formula  space group  theory  result
rhombohedral calcium tin oxide Ca₂Sn₃O₈  R3̄m  DD-RSH-CAM with spin-orbit coupling  calculated DD-RSH-CAM Eg(min. direct) − Eg(fundamental) 0.00 eV
hexagonal molybdenum ditelluride (0001) with a CuBSe₂(101) overlayer  -  r²SCAN+rVV10 with HSE06 band edges  Ev(film) - Ev(substrate) 0.283 eV; Ec(film) - Ec(substrate) 1.42 eV